Simulation summary

- low-density a-InGaZnO4 (ρ = 5.24 g/cm³), O atom (of a hydroxyl; neighbours In at 2.22 Å (which has 5 O), In at 2.25 Å (6 O), In at 2.30 Å (5 O); H at 0.969 Å; 0.97 Å from the defect) at interstitial H (charge +1; as a hydroxyl; nearest metals In at 2.6 Å, In at 2.7 Å, In at 2.7 Å, Zn at 2.7 Å and Zn at 3.6 Å), 1 eV broadening, energy scale calibrated to ZnO's measured peak: r2SCAN with half a core hole (remark: such values missed their lab check; a learned potential made the glass) onset of the O K-edge absorption (where the cross-section reaches 0.25 Mb) 533.60 eV, centroid of the O K-edge absorption (over 528 to 548 eV) 539.92 eV, peak energy of the O K-edge absorption (1st of 3 peaks) 536.8 eV, peak energy of the O K-edge absorption (2nd of 3 peaks) 539.9 eV, peak energy of the O K-edge absorption (3rd of 3 peaks) 545.2 eV